HSE06 gives NaZn2AlS4 in I-42m (remark: without LO-TO splitting) a highest Γ-point phonon frequency of 445 cm⁻¹. Stillinger-Weber (force field) predicts that CdHg4SSeTe3 in Cm (remark: without LO-TO splitting) has a highest Γ-point phonon frequency of 341 cm⁻¹.